With HISS, we obtain for the (11-20) surface of IrCo3Ni2 (space group P3m1) (5.1 Å film) a theoretical band-gap energy of 0.00 eV.
With HSE12, we obtain for Ga6Te4SeS (space group Cm) a theoretical band-gap energy of 1.90 eV.
Calculations on BaMn₃As₃ (space group P6₃/m, No. 176) with r2SCAN (remark: doubtful: it relaxed to a cell whose proportions differ from the given one's by over 8%) yield a theoretical band-gap energy of 0.00 eV.
With HSEsol, we obtain for Ag2PdSnF8 (space group P-1) a theoretical band-gap energy of 2.75 eV.
Calculations on Co₈In(0 0 1) (space group I4/mmm, No. 139) (film 3.6 angstroms in thickness) with PBEsol yield a theoretical band-gap energy of 0.00 eV.
With r2SCAN+SOC, we obtain for Mg₃Sc₄Hf(1 1 0) (space group P4/mmm, No. 123) (film 9.1 angstroms in thickness) a theoretical band-gap energy of 0.00 eV.
Calculations on Ba₃Sr₅Ca₂Zn₂ (space group Imm2, No. 44) with PBEsol yield a theoretical band-gap energy of 0.00 eV.
With HSE06, we obtain for PtNi₅Al₆(0 1 0) (space group Cmmm, No. 65) (film 12.3 angstroms in thickness) a theoretical band-gap energy of 0.00 eV.